OH-covered a-SiO<sub>2</sub> with 4.1 OH sites per nm², reaction O-H* + O-Sn(OMe)3* → (O)2Sn(OMe)2* + MeOH (later ligand exchange; following O-H* + Sn(OMe)4 → O-Sn(OMe)3* + MeOH; the grafted Sn is bonded to one O and one OH of the surface), calculated in a cell of 1.45 square nanometers by r2SCAN+rVV10 (remark: this method missed its lab check on barriers; one patch of a glass that a learned potential made) => activation barrier 0.51 eV, reverse barrier (from the adsorbed products) 0.61 eV, overall barrier (largest rise from any state to a later one, desorption included) 0.92 eV